MnCuZn₂ in P4/mmm; LDA; total magnetic moment per atom 0.66 μ_B/atom
Mn₃Ge in Pm3̄m, (111) facet, 6.2 Å film; WC; total magnetic moment per atom 1.30 μ_B/atom